Crystal; Symmetry; System; Method; Remark; Result
ordered MoSSe0.5Te0.5; P3m1; +0.5% biaxial strain parallel to (0001); DFT (LDA); -; atomic volume 20 Å3/atom
Ba2PbWO6; I4/m; -; DFT-r2SCAN; -; direction-averaged hole mass m_h (harmonic mean) 0.406 m_e
MgCdZn2S4; Pm; -; DFT-PBEsol; -; total (electronic + ionic) dielectric constant 9
CoNi2GeAl2; P4mm; under uniaxial strain of +2.4% in the [110] direction, other dimensions fixed; DFT-PBE; -; calculated band gap 0.0 eV
HfZr2N3 (hafnium zirconium nitride); C2/m; -; SevenNet-0 (machine-learned potential); -; "G_VRH 98.66 GPa; VRH-averaged elastic modulus E 263.7 GPa; Poisson's ratio ν_H in the Hill approximation 0.336; polycrystalline longitudinal elastic wave velocity v_l 6.588 km s⁻¹; aggregate shear-wave velocity V_S 3.272 km s⁻¹; θ_D from elastic constants 476.2 K"
AgAuCrO3; C2/c; -; PBE+U; -; calculated lowest unoccupied minus highest occupied band energy on the Brillouin-zone sampling grid (can exceed the band gap, 0 if smaller than 0.1 eV) 0.00 eV
CaTaO3 (calcium tantalum oxide); I4/mcm; -; DFT-PBE; -; atomic volume 13 Å3/atom
ordered GeS0.5Se0.5; R-3m; -; revPBE; without LO-TO splitting; highest-frequency Γ mode without LO–TO splitting 191 cm^-1